DFT results

We ran r2SCAN+rVV10 on a surface Si atom (bonded to H and 2 Si, and to Ga of the adsorbate; 0.1 Å above the adsorbate-free surface's top heavy atom) beside reacted GaCl3 (inserted into a surface Si-Si bond) on H-covered Si(100)-p(2×1) with all dimers doubly occupied (one H per dimer Si) (surface coverage 0.85 nm⁻²) (remark: other products may be lower) and found that its Si-H bond distance is 1.50 angstrom, its bond length d(Si-Si) is 2.35 angstrom and its interatomic distance of the Si-Ga bond (substrate to adsorbate) is 2.37 angstrom.